a-SiO2 (4.1 OH/nm²), dicarbonyl(cyclopentadienyl)(ethyl)ruthenium adsorbed on a full inhibitor layer of bis(dimethylamino)dimethylsilane (bound by SiMe2(NMe2)2 + H* → SiC4H12N* + C2H7N; 2.1 per nm²), less one molecule per cell,, supercell area of 1.45 nm² by transition-state theory on r²SCAN+rVV10 (remark: not checked against measurements; one patch of a glass that a learned potential made; the reference layer relaxed to a lower form; the slab has a lower form; with estimated vibrations) => Arrhenius E_des for intact molecular desorption at 250 °C 0.66 eV, base-10 logarithm of the Arrhenius A factor for non-dissociative desorption in s⁻¹ at 250 °C 17.9, decadic logarithm of the molecular desorption rate constant in s⁻¹ at 150 °C 10.0, decadic logarithm of the molecular desorption rate constant in s⁻¹ at 250 °C 11.6, decadic logarithm of the molecular desorption rate constant in s⁻¹ at 350 °C 12.6
bare W(110), MoO2Br2 adsorbed on a full inhibitor layer of butanethiol (bound by BuSH → C4H9S* + ½ H2; 6.1 per nm²), 1.48 nm² cell by transition-state theory on rev-vdW-DF2//r²SCAN+rVV10 (remark: not checked against measurements; the adsorbed precursor is ionized, so this holds only at about one per cell; with estimated vibrations) => Arrhenius E_des for intact molecular desorption at 400 °C 0.54 eV, decadic logarithm of the molecular desorption rate constant in s⁻¹ at 250 °C 11.8, decadic logarithm of the molecular desorption rate constant in s⁻¹ at 400 °C 13.0
a-HfO2 (6.7 OH/nm²), HfCl4 adsorbed on a full inhibitor layer of phenylphosphonic acid (bound by PhPO3H2 + OH* → PC6H5O3* + H* + H2O; 3.3 per nm²), less one molecule per cell,, supercell area of 1.19 nm² by transition-state theory on r²SCAN+rVV10 (remark: not checked against measurements; one patch of a glass that a learned potential made; with estimated vibrations) => Arrhenius E_des for intact molecular desorption at 250 °C 1.49 eV, base-10 logarithm of the Arrhenius A factor for non-dissociative desorption in s⁻¹ at 250 °C 17.7, decadic logarithm of the molecular desorption rate constant in s⁻¹ at 150 °C 0.0, decadic logarithm of the molecular desorption rate constant in s⁻¹ at 250 °C 3.4, decadic logarithm of the molecular desorption rate constant in s⁻¹ at 350 °C 5.7